Computed values

When BaHg2F6 (space group I4/mmm) is calculated with DFT (r2SCAN), the frequency of the lowest-lying optical mode is -42 cm⁻¹.
We ran DFT (r2SCAN) on CaN<sub>2</sub> (space group I4/mmm, no. 139) and found that its frequency of the lowest-lying optical mode is 278 cm⁻¹, its highest Γ-point phonon frequency without LO–TO splitting is 1570 cm⁻¹ and its RMS phonon frequency is 578 cm⁻¹.